First-principles data

Crystal	Space group	System	Theory	Remark	Static dielectric constant	experiment
SnBa$_{3}$S$_{4}$	Pmm2	-	DFT (PBEsol)	doubtful	32	-
IrNbSr$_{2}$O$_{6}$	Fm$\bar{3}$m	-	DFT (PBEsol)	-	31	-
Al$_{2}$Ga$_{2}$InP$_{5}$	I$\bar{4}$m2	-	DFT (PBEsol)	doubtful	12	-
alpha-cristobalite germanium dioxide	-	-	DFT (PBEsol)	-	6	GeO2 (phase not stated): static permittivity 7.44 (in the basal plane, 298 K, infrared)
MgGaAlO$_{4}$	R3m	-	DFT (PBEsol)	-	13	-
lithium barium orthosilicate	I$\bar{4}$2m	-	DFT (PBEsol)	-	10	-
BeCaSbH	P3m1	-	DFT (PBEsol)	-	16	-
KAg3HfTe4	P-43m	-	DFT (PBEsol)	-	7	-
RhZrLiGe	F$\bar{4}$3m	-	DFT (PBEsol)	-	28	-
ScInB$_{2}$N$_{4}$	I$\bar{4}$2m	-	DFT (PBEsol)	-	16	-
CdMg$_{3}$F$_{8}$	Cmmm	(100)-plane biaxial strain: +3%	DFT (PBEsol)	-	7	-
YBO$_{2}$Se	Cmc2$_{1}$	-	SG4	-	10	-
Ac$_{2}$MgO$_{4}$	I4/mmm	-	N12	-	41	-
Nb$_{2}$Li$_{2}$Se$_{3}$S	P3m1	-	DFT (PBEsol)	doubtful	16	-
perovskite potassium zinc fluoride	Pm$\bar{3}$m	(110)-plane biaxial strain: -1.2%	DFT (PBEsol)	-	9	unstrained KZnF3 (Pm-3m): static permittivity 8.85
AlBN2	P-4m2	+3% biaxial strain in the (110) plane, other dimensions held	DFT (PBEsol)	-	11	-
GaScO$_{3}$	R$\bar{3}$	-	DFT (PBEsol)	-	16	-
α-sodium monouranate	-	applied [010]–[100] shear of +1.5%	DFT (PBEsol)	-	11	-
ZrHf$_{3}$O$_{8}$	P$\bar{4}$2m	-	r2SCAN meta-GGA	-	94	-
Pt$_{3}$Rb$_{2}$S$_{4}$	Fmmm	-3% biaxial (001) strain at constant perpendicular cell length	DFT (PBEsol)	-	10	-
cesium uranyl bromide	C2/m	-	r2SCAN meta-GGA	-	6	-
MgCaPH	R$\bar{3}$m	-	DFT (PBEsol)	-	14	-
C5H5FBrN	P21/m	-	r2SCAN+D4	-	5	-
AlZn$_{2}$PN$_{4}$	I$\bar{4}$	-	DFT (PBEsol)	-	10	-